Within ωB97M-V//PBE0-D3(BJ), the gas-phase reaction Sc(NiPr2)3 → Sc(NHiPr)(NiPr2)2 + propene (remark: not checked against measurements) is found to have a heat of reaction at 298 K (ΔH, negative if exothermic) of 68.3 kJ mol⁻¹, a ΔG$_{r}$ at 298 K and 1 bar of 5 kJ mol⁻¹, a ΔG$_{r}$ at 500 K and 1 bar of -38 kJ mol⁻¹ and a ΔG$_{r}$ at 700 K and 1 bar of -79 kJ mol⁻¹.
Within ωB97M-V//PBE0-D3(BJ), the gas-phase reaction BMe2(tBu) → BHMe2 + Me2C=CH2 (remark: not checked against measurements) is found to have a heat of reaction at 298 K (ΔH, negative if exothermic) of 109.8 kJ mol⁻¹, a ΔG$_{r}$ at 298 K and 1 bar of 59 kJ mol⁻¹, a ΔG$_{r}$ at 500 K and 1 bar of 23 kJ mol⁻¹ and a ΔG$_{r}$ at 700 K and 1 bar of -12 kJ mol⁻¹.
Within PBE0-D3(BJ), the gas-phase reaction Rh(hfac)3 + NH3 → Rh(NH2)(hfac)2 + Hhfac (hfac: hexafluoroacetylacetonato) (remark: not checked against measurements) is found to have a heat of reaction at 298 K (ΔH, negative if exothermic) of 145.4 kJ mol⁻¹ and an entropy change of the reaction at 298 K and 1 bar of 77 J/(mol K).
the gas-phase reaction Al(CH3CH(CH3)O)(N(CH3)2)2 → Al(N(CH3)2)2(CH3CHO) + CH3 was studied in PBE0-D3(BJ) (remark: not checked against measurements), where its ΔH$_{rxn}$ at 298 K equals 342.4 kJ mol⁻¹ and its Δ$_{r}$S(298 K, 1 bar) equals 179 J/(mol K).